According to r2SCAN+rVV10, interstitial H at the coincidence interface of Si-terminated CoSi2(111) with two sheets of graphene (most stable interstitial site, one solute atom per 1.10 nm², matched at 3:7 surface cells, rotated by 10.9°, graphene strained by 0.1% and 0.1%) (remark: not checked against measurements; an idealized interface, with no sites tried inside the graphene) has a ΔE for moving the solute from an interstitial site in bulk CoSi2 to the segregation site (negative = downhill) of -1.40 eV. According to r²SCAN, interstitial B at the coincidence interface of Si-terminated CoSi2(111) with β-Si3N4(0001) (one solute atom per 0.49 nm², matched at 4:1 surface cells, rotated by 0°, Si3N4 strained by -1.2% and -1.2%) (remark: not checked against measurements; an idealized interface, with no sites tried inside the Si3N4) has an energy of the solute at its most stable segregation site minus that at an interstitial site in bulk CoSi2 of -1.32 eV. According to RPBE, the H interstitial at the coincidence-lattice interface between Si-terminated CoSi2(111) and Ti(0001) (one solute atom per 0.86 nm², matched at 7:12 surface cells, rotated by 10.9°, Ti strained by -2.2% and -2.2%) (remark: not checked against measurements; an idealized interface, with no sites tried inside the Ti; the partner has distorted; the interface was relaxed in a higher electronic state) has an energy of the solute at its most stable segregation site minus that at an interstitial site in bulk CoSi2 of -1.59 eV. At the GGA-PBEsol level, the B interstitial at the coincidence-lattice interface between Si-terminated CoSi2(111) and Ru(0001) (one solute atom per 0.86 nm², matched at 7:13 surface cells, rotated by 5.2°, Ru strained by 2% and 2%) (remark: not checked against measurements; an idealized interface, with no sites tried inside the Ru) shows an energy of the solute at its most stable segregation site minus that at an interstitial site in bulk CoSi2 of -2.57 eV. At the r²SCAN level, interstitial B at the Σ9 (221)[1-10] symmetric tilt grain boundary in fluorite CoSi2 (one solute atom per 1.27 nm²) (remark: not checked against measurements) shows an energy of the solute at its most stable segregation site minus that at an interstitial site in bulk CoSi2 of -1.44 eV. According to r²SCAN, interstitial O at the Si-terminated CoSi2(111)–N-terminated WC-type TaN(0001) coincidence boundary (one solute atom per 0.86 nm², matched at 7:12 surface cells, rotated by 10.9°, TaN strained by -2.2% and -2.2%) (remark: not checked against measurements; an idealized interface, with no sites tried inside the TaN; a lower structure may exist; the clean interface may be only metastable) has an energy of the solute at its most stable segregation site minus that at an interstitial site in bulk CoSi2 of -1.36 eV. According to RPBE, the interfacial oxygen interstitial in coincidence-matched CoSi2(111)/3C-SiC(111) with Si termination on both slabs (one solute atom per 1.10 nm², matched at 9:13 surface cells, rotated by 13.9°, SiC strained by 1.5% and 1.5%) (remark: not checked against measurements; an idealized interface, with no sites tried inside the SiC) has an energy of the solute at its most stable segregation site minus that at an interstitial site in bulk CoSi2 of -1.71 eV. According to r²SCAN, interstitial O at the coincidence interface of Si-terminated CoSi2(111) with N-terminated wurtzite AlN(000-1) (most stable interstitial site, one solute atom per 1.10 nm², matched at 9:13 surface cells, rotated by 13.9°, AlN strained by 0.7% and 0.7%) (remark: not checked against measurements; an idealized interface, with no sites tried inside the AlN; a lower, rearranged form isn't counted; may not be fully relaxed) has a ΔE for moving the solute from an interstitial site in bulk CoSi2 to the segregation site (negative = downhill) of -2.17 eV.